Computed values

PBEsol gives AuNi$_2$Si (P4/mmm, No. 123) a lowest optical phonon at the zone centre (negative if imaginary) of 33.03 cm⁻¹.
PBEsol gives BiCdTlCl$_6$ (P312, No. 149) a computed band gap of 3.44 eV.
PET-MAD-S 1.6 (machine-learned potential) gives infinite-layer CuCaO$_2$ a lowest optical phonon at the zone centre (negative if imaginary) of 115.1 cm⁻¹.
rVV10 gives Nb$_2$PdSe$_6$ (C2/m, No. 12) a bulk modulus of 41 GPa.
HSE06 predicts that Co6CuRuAl4 (I4mm) (remark: doubtful: it relaxed to a cell whose proportions differ from the given one's by over 8%) has an energy of formation of -0.36 eV per atom.
PET-OMat-S (machine-learned potential) predicts that In$_2$Ga$_3$As$_4$Sb (Imm2, No. 44) has a volume of 27.3 Å³ per atom.
PET-OMAD-S (machine-learned potential) gives Ga$_5$In$_2$Sb$_7$ (R3m, No. 160) a volume of 30.2 Å³ per atom.
PBEsol gives ordered Ge$_{0.2}$Si$_{0.8}$C (I$\bar{4}$m2, No. 119) a bulk modulus of 214 GPa.